Relaxed structures from a DFT study of the reaction CH3(g) + H* → CH4(g) (abstraction by a radical) at a surface Ge atom next to Ge on H-covered Si(001)-2×1

They can include metastable forms, forms that only their symmetry keeps from distorting, and reference structures, such as a clean host or a free molecule. Many lattices were held, and may come from another functional. Learned potentials proposed many of the starting structures, and made any amorphous part.

A slab (1 C, 2 Ge, 51 H and 110 Si atoms, net moment 1 μB), relaxed in r2SCAN+rVV10 with the first 64 atoms held:
164
Lattice="15.3748 0 0 0 15.3748 0 0 0 27.5" pbc="T T F"
H 1.922 0.789 6
H 5.766 0.789 6
H 9.609 0.789 6
H 13.453 0.789 6
H 1.922 3.055 6
H 5.766 3.055 6
H 9.609 3.055 6
H 13.453 3.055 6
H 1.922 4.633 6
H 5.766 4.633 6
H 9.609 4.633 6
H 13.453 4.633 6
H 1.922 6.899 6
H 5.766 6.899 6
H 9.609 6.899 6
H 13.453 6.899 6
H 1.922 8.476 6
H 5.766 8.476 6
H 9.609 8.476 6
H 13.453 8.476 6
H 1.922 10.742 6
H 5.766 10.742 6
H 9.609 10.742 6
H 13.453 10.742 6
H 1.922 12.32 6
H 5.766 12.32 6
H 9.609 12.32 6
H 13.453 12.32 6
H 1.922 14.586 6
H 5.766 14.586 6
H 9.609 14.586 6
H 13.453 14.586 6
Si 1.922 1.922 6.968
Si 5.766 1.922 6.968
Si 9.609 1.922 6.968
Si 13.453 1.922 6.968
Si 1.922 5.766 6.968
Si 5.766 5.766 6.968
Si 9.609 5.766 6.968
Si 13.453 5.766 6.968
Si 1.922 9.609 6.968
Si 5.766 9.609 6.968
Si 9.609 9.609 6.968
Si 13.453 9.609 6.968
Si 1.922 13.453 6.968
Si 5.766 13.453 6.968
Si 9.609 13.453 6.968
Si 13.453 13.453 6.968
Si 0 1.922 8.327
Si 3.844 1.922 8.327
Si 7.687 1.922 8.327
Si 11.531 1.922 8.327
Si 0 5.766 8.327
Si 3.844 5.766 8.327
Si 7.687 5.766 8.327
Si 11.531 5.766 8.327
Si 0 9.609 8.327
Si 3.844 9.609 8.327
Si 7.687 9.609 8.327
Si 11.531 9.609 8.327
Si 0 13.453 8.327
Si 3.844 13.453 8.327
Si 7.687 13.453 8.327
Si 11.531 13.453 8.327
Si 3.876 0 9.681
Si 7.654 0 9.681
Si 11.565 0 9.68
Si 15.343 0 9.681
Si 3.877 3.843 9.681
Si 7.656 3.844 9.683
Si 11.563 3.843 9.682
Si 15.343 3.843 9.68
Si 3.879 7.688 9.685
Si 7.657 7.688 9.686
Si 11.561 7.688 9.686
Si 15.342 7.688 9.684
Si 3.877 11.531 9.682
Si 7.656 11.531 9.684
Si 11.562 11.531 9.683
Si 15.343 11.532 9.681
Si 9.61 0 10.95
Si 1.922 0 10.954
Si 1.922 3.843 10.952
Si 9.61 3.845 10.957
Si 1.923 7.688 10.955
Si 9.609 7.688 10.967
Si 1.923 11.53 10.955
Si 9.608 11.527 10.96
Si 5.765 -0.001 11.121
Si 13.454 0.001 11.12
Si 5.765 3.842 11.12
Si 13.455 3.841 11.119
Si 5.769 7.688 11.128
Si 13.451 7.687 11.125
Si 5.765 11.531 11.122
Si 13.454 11.534 11.119
Si 1.922 1.922 12.268
Si 9.61 1.92 12.265
Si 1.922 5.764 12.266
Si 9.611 5.763 12.278
Si 1.923 9.609 12.27
Si 9.606 9.61 12.286
Si 1.921 13.453 12.267
Si 9.61 13.455 12.265
Si 5.765 1.92 12.521
Si 13.454 1.921 12.522
Si 5.767 5.761 12.522
Si 13.457 5.759 12.52
Si 5.767 9.613 12.528
Si 13.456 9.614 12.52
Si 5.765 13.453 12.522
Si 13.453 13.455 12.521
Si 0.11 1.921 13.761
Si 3.734 1.921 13.76
Si 7.798 1.915 13.757
Si 11.422 1.915 13.757
Si 7.794 5.739 13.762
Si 11.432 5.738 13.761
Si 0.111 5.762 13.759
Si 3.735 5.762 13.758
Si 0.109 9.61 13.76
Si 3.735 9.609 13.766
Si 7.791 9.63 13.779
Si 11.431 9.635 13.762
Si 0.109 13.454 13.76
Si 3.734 13.453 13.76
Si 7.798 13.459 13.756
Si 11.422 13.46 13.757
Si 0.718 0 14.979
Si 3.125 -0.001 14.979
Si 8.406 0 14.977
Si 10.813 0 14.978
Si 0.72 3.842 14.979
Si 3.127 3.842 14.978
Si 8.406 3.826 14.982
Si 10.814 3.827 14.983
Si 0.715 7.686 14.975
Si 3.121 7.683 14.974
Ge 8.378 7.678 15.035
Ge 10.868 7.686 15.026
Si 0.715 11.532 14.978
Si 3.121 11.534 14.979
Si 10.818 11.548 14.982
Si 8.411 11.551 14.984
H 0.184 0 16.372
H 3.659 -0.001 16.372
H 7.869 -0.001 16.37
H 11.349 0.001 16.371
H 0.186 3.843 16.373
H 3.662 3.844 16.372
H 7.871 3.823 16.375
H 11.35 3.826 16.376
H 0.189 7.686 16.372
H 3.638 7.67 16.372
H 0.181 11.532 16.372
H 3.648 11.542 16.376
H 7.885 11.575 16.38
H 11.353 11.551 16.376
H 7.83 7.662 16.471
H 11.429 7.685 16.458
H 5.663 9.925 16.597
C 5.98 9.405 17.49
H 5.43 8.541 17.833
H 6.835 9.761 18.045

A slab (1 C, 2 Ge, 51 H and 110 Si atoms, net moment 1 μB), relaxed in r2SCAN+rVV10 with the first 64 atoms held:
164
Lattice="15.3748 0 0 0 15.3748 0 0 0 27.5" pbc="T T F"
H 1.922 0.789 6
H 5.766 0.789 6
H 9.609 0.789 6
H 13.453 0.789 6
H 1.922 3.055 6
H 5.766 3.055 6
H 9.609 3.055 6
H 13.453 3.055 6
H 1.922 4.633 6
H 5.766 4.633 6
H 9.609 4.633 6
H 13.453 4.633 6
H 1.922 6.899 6
H 5.766 6.899 6
H 9.609 6.899 6
H 13.453 6.899 6
H 1.922 8.476 6
H 5.766 8.476 6
H 9.609 8.476 6
H 13.453 8.476 6
H 1.922 10.742 6
H 5.766 10.742 6
H 9.609 10.742 6
H 13.453 10.742 6
H 1.922 12.32 6
H 5.766 12.32 6
H 9.609 12.32 6
H 13.453 12.32 6
H 1.922 14.586 6
H 5.766 14.586 6
H 9.609 14.586 6
H 13.453 14.586 6
Si 1.922 1.922 6.968
Si 5.766 1.922 6.968
Si 9.609 1.922 6.968
Si 13.453 1.922 6.968
Si 1.922 5.766 6.968
Si 5.766 5.766 6.968
Si 9.609 5.766 6.968
Si 13.453 5.766 6.968
Si 1.922 9.609 6.968
Si 5.766 9.609 6.968
Si 9.609 9.609 6.968
Si 13.453 9.609 6.968
Si 1.922 13.453 6.968
Si 5.766 13.453 6.968
Si 9.609 13.453 6.968
Si 13.453 13.453 6.968
Si 0 1.922 8.327
Si 3.844 1.922 8.327
Si 7.687 1.922 8.327
Si 11.531 1.922 8.327
Si 0 5.766 8.327
Si 3.844 5.766 8.327
Si 7.687 5.766 8.327
Si 11.531 5.766 8.327
Si 0 9.609 8.327
Si 3.844 9.609 8.327
Si 7.687 9.609 8.327
Si 11.531 9.609 8.327
Si 0 13.453 8.327
Si 3.844 13.453 8.327
Si 7.687 13.453 8.327
Si 11.531 13.453 8.327
Si 3.875 0 9.681
Si 7.653 0 9.681
Si 11.564 0 9.681
Si 15.34 0 9.681
Si 3.876 3.843 9.681
Si 7.655 3.844 9.683
Si 11.563 3.843 9.682
Si 15.342 3.843 9.681
Si 3.879 7.687 9.684
Si 7.658 7.688 9.687
Si 11.562 7.687 9.685
Si 15.342 7.688 9.684
Si 3.876 11.531 9.681
Si 7.655 11.531 9.683
Si 11.563 11.531 9.682
Si 15.342 11.531 9.681
Si 9.608 0 10.949
Si 1.92 0.001 10.953
Si 1.922 3.844 10.953
Si 9.609 3.844 10.957
Si 1.923 7.688 10.955
Si 9.611 7.687 10.966
Si 1.922 11.531 10.954
Si 9.61 11.528 10.957
Si 5.763 -0.001 11.12
Si 13.452 0 11.121
Si 5.764 3.842 11.12
Si 13.454 3.84 11.119
Si 5.768 7.688 11.127
Si 13.451 7.687 11.125
Si 5.764 11.53 11.121
Si 13.454 11.533 11.12
Si 1.92 1.922 12.267
Si 9.607 1.919 12.266
Si 1.922 5.765 12.267
Si 9.61 5.762 12.278
Si 1.923 9.61 12.27
Si 9.61 9.611 12.28
Si 1.919 13.454 12.266
Si 9.61 13.454 12.263
Si 5.763 1.92 12.521
Si 13.452 1.92 12.522
Si 5.766 5.761 12.523
Si 13.456 5.759 12.521
Si 5.766 9.612 12.528
Si 13.455 9.614 12.521
Si 5.763 13.453 12.519
Si 13.451 13.453 12.522
Si 0.108 1.922 13.76
Si 3.732 1.922 13.76
Si 7.795 1.914 13.757
Si 11.419 1.913 13.758
Si 7.794 5.741 13.764
Si 11.43 5.735 13.761
Si 0.11 5.763 13.759
Si 3.734 5.764 13.76
Si 0.11 9.61 13.76
Si 3.734 9.611 13.767
Si 7.794 9.63 13.767
Si 11.43 9.633 13.762
Si 0.107 13.454 13.759
Si 3.731 13.455 13.758
Si 7.796 13.458 13.753
Si 11.42 13.458 13.758
Si 0.716 0 14.978
Si 3.123 0 14.978
Si 0.718 3.843 14.979
Si 3.125 3.843 14.978
Si 8.404 3.826 14.982
Si 10.811 3.825 14.983
Si 0.716 7.687 14.976
Si 3.123 7.685 14.978
Ge 8.372 7.685 15.033
Ge 10.864 7.683 15.026
Si 0.714 11.533 14.978
Si 3.12 11.537 14.978
Si 8.405 11.547 14.98
Si 10.812 11.545 14.982
Si 8.402 15.372 14.976
Si 10.808 15.372 14.979
H 0.182 -0.001 16.372
H 3.658 -0.001 16.372
H 11.344 -0.001 16.372
H 0.184 3.843 16.372
H 3.66 3.843 16.372
H 7.868 3.826 16.375
H 11.348 3.825 16.376
H 0.183 7.686 16.37
H 3.645 7.676 16.375
H 0.181 11.533 16.372
H 3.647 11.548 16.374
H 11.347 11.547 16.376
H 7.871 11.566 16.373
H 7.864 15.37 16.369
H 7.798 7.704 16.459
H 11.433 7.684 16.454
H 5.523 9.938 16.785
C 5.939 9.45 17.656
H 5.499 8.534 18.022
H 6.779 9.894 18.17

A slab (1 C, 2 Ge, 51 H and 110 Si atoms, net moment 1 μB), relaxed in r2SCAN+rVV10 with the first 64 atoms held:
164
Lattice="15.3748 0 0 0 15.3748 0 0 0 27.5" pbc="T T F"
H 1.922 0.789 6
H 5.766 0.789 6
H 9.609 0.789 6
H 13.453 0.789 6
H 1.922 3.055 6
H 5.766 3.055 6
H 9.609 3.055 6
H 13.453 3.055 6
H 1.922 4.633 6
H 5.766 4.633 6
H 9.609 4.633 6
H 13.453 4.633 6
H 1.922 6.899 6
H 5.766 6.899 6
H 9.609 6.899 6
H 13.453 6.899 6
H 1.922 8.476 6
H 5.766 8.476 6
H 9.609 8.476 6
H 13.453 8.476 6
H 1.922 10.742 6
H 5.766 10.742 6
H 9.609 10.742 6
H 13.453 10.742 6
H 1.922 12.32 6
H 5.766 12.32 6
H 9.609 12.32 6
H 13.453 12.32 6
H 1.922 14.586 6
H 5.766 14.586 6
H 9.609 14.586 6
H 13.453 14.586 6
Si 1.922 1.922 6.968
Si 5.766 1.922 6.968
Si 9.609 1.922 6.968
Si 13.453 1.922 6.968
Si 1.922 5.766 6.968
Si 5.766 5.766 6.968
Si 9.609 5.766 6.968
Si 13.453 5.766 6.968
Si 1.922 9.609 6.968
Si 5.766 9.609 6.968
Si 9.609 9.609 6.968
Si 13.453 9.609 6.968
Si 1.922 13.453 6.968
Si 5.766 13.453 6.968
Si 9.609 13.453 6.968
Si 13.453 13.453 6.968
Si 0 1.922 8.327
Si 3.844 1.922 8.327
Si 7.687 1.922 8.327
Si 11.531 1.922 8.327
Si 0 5.766 8.327
Si 3.844 5.766 8.327
Si 7.687 5.766 8.327
Si 11.531 5.766 8.327
Si 0 9.609 8.327
Si 3.844 9.609 8.327
Si 7.687 9.609 8.327
Si 11.531 9.609 8.327
Si 0 13.453 8.327
Si 3.844 13.453 8.327
Si 7.687 13.453 8.327
Si 11.531 13.453 8.327
Si 3.876 0 9.681
Si 7.653 0 9.681
Si 11.565 0 9.68
Si 15.342 0 9.681
Si 3.876 3.843 9.68
Si 7.657 3.844 9.684
Si 11.563 3.844 9.682
Si 15.343 3.842 9.679
Si 3.878 7.688 9.684
Si 7.657 7.688 9.687
Si 11.56 7.687 9.687
Si 15.341 7.688 9.684
Si 3.876 11.531 9.681
Si 7.656 11.53 9.685
Si 11.563 11.53 9.683
Si 15.344 11.532 9.68
Si 9.609 0 10.95
Si 1.921 0.001 10.953
Si 1.922 3.843 10.953
Si 9.61 3.846 10.96
Si 1.923 7.688 10.955
Si 9.608 7.688 10.969
Si 1.923 11.531 10.955
Si 9.609 11.528 10.961
Si 5.765 0 11.121
Si 13.453 0.001 11.12
Si 5.764 3.841 11.12
Si 13.456 3.84 11.117
Si 5.767 7.688 11.127
Si 13.451 7.687 11.125
Si 5.764 11.533 11.121
Si 13.456 11.535 11.117
Si 1.922 1.922 12.267
Si 9.609 1.92 12.265
Si 1.922 5.765 12.266
Si 9.613 5.768 12.287
Si 1.925 9.61 12.271
Si 9.613 9.606 12.288
Si 1.92 13.454 12.266
Si 9.609 13.455 12.265
Si 5.765 1.921 12.522
Si 13.453 1.921 12.521
Si 5.76 5.761 12.521
Si 13.458 5.757 12.518
Si 5.761 9.614 12.526
Si 13.459 9.617 12.518
Si 5.765 13.454 12.521
Si 13.452 13.454 12.52
Si 0.109 1.922 13.76
Si 3.734 1.922 13.76
Si 7.797 1.914 13.758
Si 11.421 1.915 13.758
Si 7.781 5.736 13.763
Si 11.437 5.735 13.763
Si 0.111 5.763 13.759
Si 3.731 5.764 13.76
Si 0.111 9.61 13.76
Si 3.734 9.611 13.771
Si 7.783 9.635 13.768
Si 11.438 9.64 13.764
Si 0.108 13.455 13.758
Si 3.732 13.456 13.757
Si 7.797 13.459 13.757
Si 11.421 13.46 13.757
Si 0.717 0 14.978
Si 3.124 0.001 14.978
Si 8.405 -0.001 14.978
Si 10.812 -0.001 14.978
Si 0.718 3.843 14.979
Si 3.125 3.843 14.979
Si 8.404 3.826 14.983
Si 10.813 3.826 14.984
Si 0.715 7.686 14.976
Si 3.123 7.685 14.981
Ge 8.381 7.683 15.023
Ge 10.885 7.687 15.027
Si 0.714 11.533 14.976
Si 3.119 11.539 14.978
Si 8.405 11.548 14.984
Si 10.813 11.549 14.984
H 0.183 -0.001 16.371
H 3.659 -0.001 16.371
H 11.349 -0.001 16.371
H 0.183 3.843 16.372
H 3.66 3.844 16.373
H 7.869 3.827 16.376
H 11.348 3.824 16.378
H 0.18 7.685 16.369
H 3.65 7.675 16.376
H 0.181 11.534 16.371
H 3.641 11.558 16.375
H 7.871 11.556 16.377
H 11.349 11.552 16.377
H 7.869 15.373 16.371
H 11.446 7.687 16.458
H 6.537 8.945 16.913
H 5.168 9.994 17.353
C 5.926 9.312 17.74
H 5.441 8.469 18.231
H 6.561 9.837 18.452
